DFT results

[r²SCAN + Boltzmann transport] D022 Al3Hf(112) under a thin melt-quenched TiN layer, layer coverage 45 nm⁻², mean over 2 configurations, surface supercell area 116 Å² (remark: this method missed its lab check on pure metals; a learned potential made the layer; so thin a layer can crystallize, which makes the result depend on the cell): drift-momentum loss fraction 1 − p on electron scattering (specular = 0) = 0.893, (ρ_film − ρ_0)·t/2 for a thick film with two identical surfaces, averaged over current directions = 23.68 μΩ cm nm, resistivity increase due to surface scattering times film thickness, per surface, for thick films carrying current along [11-1] = 28.58 μΩ cm nm, resistivity increase due to surface scattering times film thickness, per surface, for thick films carrying current along [1-10] = 18.78 μΩ cm nm
[r²SCAN + Boltzmann transport] fcc Cu(110) roughened by a half-monolayer strip of its own atoms between two straight steps, step edges separated by terraces of approximately 14.3 Å, cell area in the surface plane 72 Å² (remark: this method missed its lab check): drift-momentum loss fraction 1 − p on electron scattering (specular = 0) = 0.231, (ρ_film − ρ_0)·t/2 for a thick film with two identical surfaces, averaged over current directions = 3.03 μΩ cm nm, surface-scattering resistivity × thickness per surface of a thick film, for transport along the steps in the [1-10] direction = 0.82 μΩ cm nm, thick-film resistivity increase times thickness per surface for current along [001], perpendicular to the steps = 5.23 μΩ cm nm
[LAK + Boltzmann transport] CsCl-type RuAl(110) with one adsorbed Al atom per cell, 101 Å² surface cell (remark: the same calculation in r2SCAN missed its lab check on pure metals): drift-momentum loss fraction 1 − p on electron scattering (specular = 0) = 0.538, (ρ_film − ρ_0)·t/2 for a thick film with two identical surfaces, averaged over current directions = 5.89 μΩ cm nm, resistivity increase due to surface scattering times film thickness, per surface, for thick films carrying current along [001] = 1.96 μΩ cm nm, resistivity increase due to surface scattering times film thickness, per surface, for thick films carrying current along [1-10] = 9.82 μΩ cm nm, cross section for diffuse scattering per defect = 13.1 Å², resistivity-thickness product increment from surface defects, per unit areal density (1 nm⁻²), referenced to the clean surface = 1.43 μΩ cm nm
[r²SCAN + Boltzmann transport] Ru(11-20) surface of hcp Ru with one chemisorbed Si atom per cell, surface area per cell: 80 Å² (remark: this method missed its lab check): drift-momentum loss fraction 1 − p on electron scattering (specular = 0) = 0.748, (ρ_film − ρ_0)·t/2 for a thick film with two identical surfaces, averaged over current directions = 5.76 μΩ cm nm, resistivity increase due to surface scattering times film thickness, per surface, for thick films carrying current along [0001] = 2.93 μΩ cm nm, resistivity increase due to surface scattering times film thickness, per surface, for thick films carrying current along [1-100] = 8.59 μΩ cm nm, cross section for diffuse scattering per defect = 9.6 Å², resistivity-thickness product increment from surface defects, per unit areal density (1 nm⁻²), referenced to the clean surface = 0.74 μΩ cm nm
[r²SCAN + Boltzmann transport] C54 TiSi2(001) under a thin melt-quenched SiO2 layer deposited with about 4 extra O atoms per nm², layer of 42 atoms per nm², mean of 2 samples, 157 Å² surface cell, with a the shortest axis and c the longest (remark: this method missed its lab check on pure metals; a learned potential made the layer; the bare face reconstructs in this cell): drift-momentum loss fraction 1 − p on electron scattering (specular = 0) = 0.821, (ρ_film − ρ_0)·t/2 for a thick film with two identical surfaces, averaged over current directions = 13.49 μΩ cm nm, resistivity increase due to surface scattering times film thickness, per surface, for thick films carrying current along [100] = 15.29 μΩ cm nm, resistivity increase due to surface scattering times film thickness, per surface, for thick films carrying current along [010] = 11.68 μΩ cm nm
[LAK + Boltzmann transport] NiAl (110) face, CsCl-type, carrying 7.5 deposited oxygen atoms per square nanometre, put down at random and annealed, 2-sample average, 93 Å² lateral cell (remark: the same calculation in r2SCAN missed its lab check on pure metals): drift-momentum loss fraction 1 − p on electron scattering (specular = 0) = 0.923, (ρ_film − ρ_0)·t/2 for a thick film with two identical surfaces, averaged over current directions = 12.85 μΩ cm nm, resistivity increase due to surface scattering times film thickness, per surface, for thick films carrying current along [001] = 8.67 μΩ cm nm, resistivity increase due to surface scattering times film thickness, per surface, for thick films carrying current along [1-10] = 17.04 μΩ cm nm
[r²SCAN + Boltzmann transport] N/Ir(111) (fcc Ir) at 7.8 N atoms/nm² after random deposition and annealing, 2-sample average, 102 Å² lateral cell (remark: this method missed its lab check): drift-momentum loss fraction 1 − p on electron scattering (specular = 0) = 0.839, thickness-normalized surface resistivity contribution, Δρ·t per surface, thick film = 4.92 μΩ cm nm
[r²SCAN + Boltzmann transport] Al-terminated L12 Al3Zr(100) with a flat, clean surface, p(1×1) cell (remark: this method missed its lab check on pure metals): drift-momentum loss fraction 1 − p on electron scattering (specular = 0) = 0.178, thickness-normalized surface resistivity contribution, Δρ·t per surface, thick film = 3.28 μΩ cm nm, unrelaxed 1 − p, with p the Fuchs specularity parameter (0 for specular reflection) = 0.184, Δρ·d per surface, thick-film limit, p = 0 = 18.48 μΩ cm nm